(1 0 1)-oriented Ta3IrRh2 surface (P4/mmm, No. 123), 8.3-Å-thick slab / DFT-HSE06 / vacuum work function: 4.32 eV
(10-10)-oriented ZrTiSn surface (P-62m, No. 189), 6.4-Å-thick slab / DFT-r2SCAN / vacuum work function: 3.86 eV
(1 0 0)-oriented CaAuIn surface (Pnma, No. 62), 14.6-Å-thick slab / DFT-PBEsol / vacuum work function: 2.84 eV
(11-20)-oriented BaRh2In surface (R-3m, No. 166), 9.2-Å-thick slab / DFT-PBEsol / vacuum work function: 3.48 eV
(0 0 1)-oriented CuPtSb surface (Cmce, No. 64), 12.9-Å-thick slab / DFT-HSE06 / vacuum work function: 4.75 eV
CaLa2Ir, slab cut parallel to the (11-20) plane, ca. 8 Å thick, in the ordered crystal's own setting / HISS / vacuum work function: 2.88 eV
(1 0 0)-oriented Au5Zn2Ga2 surface (C2/m, No. 12), 13.8-Å-thick slab / HSEsol / vacuum work function: 4.53 eV
Y2HfP3 (I4/mmm), (110) surface, 13.6 Å film / DFT-HSE06 / vacuum work function: 3.32 eV